BaPbHf2O6 (space group Fm-3m); HSE06; high-frequency dielectric constant 4.87; min. optical phonon freq. (Γ point) -126 cm⁻¹; top of the phonon spectrum at Γ with the LO–TO correction applied 842 cm⁻¹
CdAlBO4 (space group I-4), start: r²SCAN; G0W0 from r2SCAN; lowest direct r2SCAN+G0W0 bandgap 6.40 eV; lowest direct bandgap relative to the fundamental bandgap (one-shot GW from r2SCAN) 0.48 eV
Li8GeO6 (space group Cm); HSE06; computed Eg 5.40 eV
Pb2Bi2HgTe5 (space group R-3m); r2SCAN+rVV10; density ρ 8.26 g/cm³; decomposition energy ΔEd (compound minus competing phases) 25 meV/atom; cohesion energy 2.76 eV per atom; electronic density of states at the Fermi level N(EF) 0.00 per eV per atom